First-principles data

- Pd3Cu2In (space group P-6m2): PET-OMat-S (machine-learned potential) (remark: without LO-TO splitting) highest optical phonon frequency at Γ 222 cm-1
- InGa2AlP4 (space group P-42m), ε_biax = +0.5% in the (001) plane: GGA-PBEsol (remark: without LO-TO splitting) highest optical phonon frequency at Γ 418 cm-1
- AgGaSn2 (space group P4/mmm): WC (remark: without LO-TO splitting) highest optical phonon frequency at Γ 125 cm-1
- D022 tantalum trialuminide (space group I4/mmm), ε_biax = -0.5% in the (100) plane: GGA-PBEsol (remark: without LO-TO splitting) highest optical phonon frequency at Γ 363 cm-1
- Ti3Pd2Zn (space group P4mm): GGA-PBEsol (remark: without LO-TO splitting) highest optical phonon frequency at Γ 307 cm-1
- Sr4BaO5 (space group I4/mmm): MACE-MPA-0 (machine-learned potential) (remark: without LO-TO splitting) highest optical phonon frequency at Γ 417 cm-1
- Cu2Si (space group Fm-3m): GGA-PBEsol (remark: without LO-TO splitting) highest optical phonon frequency at Γ 338 cm-1
- CuAg2C3N3S3 (space group Cm), ε_biax = +2.4% in the (001) plane: r²SCAN (remark: without LO-TO splitting) highest optical phonon frequency at Γ 2202 cm-1
- LiCuS (space group P-6m2): DFT-LDA (remark: without LO-TO splitting) highest optical phonon frequency at Γ 334 cm-1
- silver telluride (space group P2_12_12_1): GGA-PBEsol (remark: without LO-TO splitting) highest optical phonon frequency at Γ 169 cm-1
- antimony trisulfide (space group P2_1/c), ε_biax = -0.8% in the (010) plane: r2SCAN+D3(BJ) (remark: without LO-TO splitting) highest optical phonon frequency at Γ 352 cm-1
- HgZn3STe3 (space group P3m1): GAM (remark: without LO-TO splitting) highest optical phonon frequency at Γ 274 cm-1
- BaCoF6 (space group R-3m): PET-OMat-S (machine-learned potential) (remark: without LO-TO splitting) highest optical phonon frequency at Γ 571 cm-1
- K2N3I (space group P4/mbm): r²SCAN (remark: without LO-TO splitting) highest optical phonon frequency at Γ 2195 cm-1
- HfZrSnS6 (space group Cm), ε_biax = -1% in the (001) plane: r2SCAN+D3(BJ) (remark: without LO-TO splitting) highest optical phonon frequency at Γ 346 cm-1
- L10 NbIr, ε_biax = +1.6% in the (110) plane: r²SCAN (remark: without LO-TO splitting) highest optical phonon frequency at Γ 198 cm-1